Simulation summary

crystal  symmetry  system  method  formation enthalpy [eV]
Si$_4$GeSn$_3$  Cmm2, no. 35  neutral Sn-site vacancy ($\mathrm{V_{Sn}}$) (next to 2 Si and 2 Sn), 32-atom cell, μ$_i$ = μ$_i$(pure element)  r2SCAN meta-GGA  2.14